Zn2Al2N2SO (Pm)
functional: PBEsol
me*: 0.23 m_e

C₆H₈N₁₀O₁₀ (P-1, No. 2), at p = 3 GPa
functional: rVV10
me*: 3.80 m_e